Within MACE-MPA-0 (machine-learned potential), MgCaSr2Cl8 in Cmmm is found to have a VRH shear modulus G of 11.47 GPa, a polycrystalline Young's modulus (Hill) of 30.51 GPa, an isotropic Poisson ratio (VRH) of 0.330, a polycrystalline longitudinal elastic wave velocity v_l of 4.318 km/s, a polycrystalline transverse sound velocity of 2.177 km/s and a Debye characteristic temperature from elastic data of 234.1 K. BiScTe in P4/nmm was studied in HSE06, where its VRH shear modulus G equals 28.25 GPa, its polycrystalline Young's modulus (Hill) equals 73.98 GPa, its c11 equals 107.2 GPa, its c12 equals 70.16 GPa, its c13 equals 27.69 GPa and its c33 equals 120.0 GPa. vanadium digermanide (VGe2) in P6222 was studied in PET-OMAD-S (machine-learned potential), where its VRH shear modulus G equals 105.0 GPa, its polycrystalline Young's modulus (Hill) equals 253.1 GPa, its c11 equals 266.4 GPa, its c12 equals 57.89 GPa, its c13 equals 83.20 GPa and its c33 equals 314.1 GPa. Within PET-MAD-S 1.6 (machine-learned potential), Na2BeSiTeSe3 in P1 is found to have a VRH shear modulus G of 14.02 GPa, a polycrystalline Young's modulus (Hill) of 36.69 GPa, an isotropic Poisson ratio (VRH) of 0.309, a polycrystalline longitudinal elastic wave velocity v_l of 3.690 km/s, a polycrystalline transverse sound velocity of 1.941 km/s and a Debye characteristic temperature from elastic data of 221.1 K. CrMo2NbN4 in P3m1 was studied in MACE-MPA-0 (machine-learned potential), where its VRH shear modulus G equals 164.7 GPa, its polycrystalline Young's modulus (Hill) equals 430.4 GPa, its c11 equals 555.5 GPa, its c12 equals 253.6 GPa, its c13 equals 254.2 GPa and its c33 equals 728.5 GPa. CoLa2Ba in R-3m was studied in PET-OMat-S (machine-learned potential), where its VRH shear modulus G equals 7.67 GPa, its polycrystalline Young's modulus (Hill) equals 20.09 GPa, its c11 equals 38.86 GPa, its c12 equals 14.84 GPa, its c13 equals 7.39 GPa and its c33 equals 26.49 GPa. Within MACE-MPA-0 (machine-learned potential), Ag2Ni3Co in P3m1 is found to have a VRH shear modulus G of 47.88 GPa, a polycrystalline Young's modulus (Hill) of 129.3 GPa, a c11 of 246.9 GPa, a c12 of 121.5 GPa, a c13 of 82.97 GPa and a c33 of 231.8 GPa. Within MACE-MPA-0+D3(BJ) (machine-learned potential), Hg2TlKSb2 in P-3m1 is found to have a VRH shear modulus G of 10.72 GPa, a polycrystalline Young's modulus (Hill) of 27.97 GPa, a c11 of 63.69 GPa, a c12 of 34.99 GPa, a c13 of 20.92 GPa and a c33 of 15.88 GPa. Within SevenNet-l3i5 (machine-learned potential), Ir6CrNb in P4/mmm is found to have a VRH shear modulus G of 137.3 GPa, a polycrystalline Young's modulus (Hill) of 359.6 GPa, a c11 of 524.5 GPa, a c12 of 178.7 GPa, a c13 of 246.0 GPa and a c33 of 443.2 GPa. Within Stillinger-Weber (force field), ZnCd7S7Se in R3m is found to have a VRH shear modulus G of 40.79 GPa, a polycrystalline Young's modulus (Hill) of 100.6 GPa, a c11 of 120.5 GPa, a c12 of 35.76 GPa, a c13 of 32.32 GPa and a c33 of 124.3 GPa. Pd2TiO6 in P-31m (at the lattice parameters of ZrPd2O6) was studied in MACE-MPA-0+D3(BJ) (machine-learned potential), where its VRH shear modulus G equals 73.87 GPa, its polycrystalline Young's modulus (Hill) equals 187.3 GPa, its c11 equals 255.3 GPa, its c12 equals 88.57 GPa, its c13 equals 89.08 GPa and its c33 equals 182.0 GPa. Within PET-MAD-S 1.6 (machine-learned potential), Sc2MgSe2Te2 in C2 is found to have a VRH shear modulus G of 9.13 GPa, a polycrystalline Young's modulus (Hill) of 24.17 GPa, an isotropic Poisson ratio (VRH) of 0.324, a polycrystalline longitudinal elastic wave velocity v_l of 3.051 km/s, a polycrystalline transverse sound velocity of 1.556 km/s and a Debye characteristic temperature from elastic data of 161.5 K. Within PET-OMat-S (machine-learned potential), ZnCd2Mg2Se5 in Imm2 is found to have a VRH shear modulus G of 17.67 GPa, a polycrystalline Young's modulus (Hill) of 47.05 GPa, an isotropic Poisson ratio (VRH) of 0.332, a polycrystalline longitudinal elastic wave velocity v_l of 3.969 km/s, a polycrystalline transverse sound velocity of 1.993 km/s and a Debye characteristic temperature from elastic data of 220.8 K. CuZr6Te2 in P-62m was studied in PET-MAD-S 1.6 (machine-learned potential), where its VRH shear modulus G equals 57.49 GPa, its polycrystalline Young's modulus (Hill) equals 147.4 GPa, its c11 equals 184.6 GPa, its c12 equals 71.34 GPa, its c13 equals 82.56 GPa and its c33 equals 174.5 GPa. WPt6Ga in P4/mmm was studied in PET-OMat-S (machine-learned potential), where its VRH shear modulus G equals 71.18 GPa, its polycrystalline Young's modulus (Hill) equals 193.1 GPa, its c11 equals 312.8 GPa, its c12 equals 179.6 GPa, its c13 equals 185.2 GPa and its c33 equals 297.0 GPa. Within PET-OMat-S (machine-learned potential), In3Cu2Co in P-3m1 is found to have a VRH shear modulus G of 20.78 GPa, a polycrystalline Young's modulus (Hill) of 57.95 GPa, a c11 of 130.9 GPa, a c12 of 80.96 GPa, a c13 of 68.06 GPa and a c33 of 127.5 GPa. Within PET-MAD-S 1.6 (machine-learned potential), CdZn3S2Se2 in Pmm2 is found to have a VRH shear modulus G of 26.37 GPa, a polycrystalline Young's modulus (Hill) of 69.53 GPa, an isotropic Poisson ratio (VRH) of 0.318, a polycrystalline longitudinal elastic wave velocity v_l of 4.492 km/s, a polycrystalline transverse sound velocity of 2.320 km/s and a Debye characteristic temperature from elastic data of 274.0 K. Within PET-MAD-S 1.6 (machine-learned potential), Sr2CdPBi in P4/mmm is found to have a VRH shear modulus G of 21.29 GPa, a polycrystalline Young's modulus (Hill) of 53.35 GPa, a c11 of 82.41 GPa, a c12 of 6.81 GPa, a c13 of 15.07 GPa and a c33 of 86.36 GPa. Within MACE-MPA-0 (machine-learned potential), ZnEu2H6 in P-3m1 is found to have a VRH shear modulus G of 47.50 GPa, a polycrystalline Young's modulus (Hill) of 110.0 GPa, a c11 of 119.9 GPa, a c12 of 30.43 GPa, a c13 of 19.28 GPa and a c33 of 105.9 GPa. Within PET-OMat-S (machine-learned potential), GaAl4N2P3 in R3m is found to have a VRH shear modulus G of 48.15 GPa, a polycrystalline Young's modulus (Hill) of 123.9 GPa, a c11 of 151.3 GPa, a c12 of 58.77 GPa, a c13 of 58.01 GPa and a c33 of 231.6 GPa. Within optPBE-vdW, magnesium indium selenide (MgIn2Se4) in I-4 is found to have a VRH shear modulus G of 14.87 GPa, a polycrystalline Young's modulus (Hill) of 37.94 GPa, a c11 of 38.09 GPa, a c12 of 22.10 GPa and a c13 of 23.03 GPa. carbonyl sulfide (COS) in R3m was studied in r²SCAN+D3(BJ), where its VRH shear modulus G equals 3.98 GPa, its polycrystalline Young's modulus (Hill) equals 10.01 GPa, its c11 equals 10.97 GPa, its c12 equals 4.67 GPa and its c13 equals 0.81 GPa. Within PET-OMAD-S (machine-learned potential), GaTa3C2 in P63/mmc is found to have a VRH shear modulus G of 111.9 GPa, a polycrystalline Young's modulus (Hill) of 285.6 GPa, a c11 of 335.6 GPa, a c12 of 120.7 GPa, a c13 of 171.1 GPa and a c33 of 319.1 GPa. CaMgFeGa2 in P4/mmm was studied in PET-OMat-S (machine-learned potential) (remark: not the ground state), where its VRH shear modulus G equals 21.36 GPa, its polycrystalline Young's modulus (Hill) equals 57.37 GPa, its c11 equals 193.2 GPa, its c12 equals 5.55 GPa, its c13 equals 1.58 GPa and its c33 equals 149.1 GPa.